First-principles data

Ag5PdAl in P1 was studied in EAM (force field), where its volume equals 16.5 Å³/atom. InGaS$_{2}$Se in Cm was studied in r2SCAN, where its volume equals 25.2 Å³/atom. InAl$_{2}$PSb$_{2}$ in P3m1 was studied in HSE06, where its volume equals 28.0 Å³/atom. Within MACE-MPA-0 (machine-learned potential), Y$_{4}$SnC$_{2}$Bi in P-6m2 is found to have a volume of 22.8 Å³/atom.